Computed values

cleavage of the Al–O bond by HF in water for the Al(OH)F(H2O)-OAl(OH)2(H2O) cluster model of Al2O3, microsolvated by 3 extra waters, 1 mol/L etchant, metal binds the entering ligand first by PBE0-D3(BJ)/SMD//B3LYP-D4 (remark: this method missed its lab check; includes the metal's uptake of water; the metal may hold too few waters; forms with a further bridge, which can be much lower, were left out) -> G_rel of the 1st TS (forming Al–F bond, 25 °C, zero at separated reactants) 3.2 kJ/mol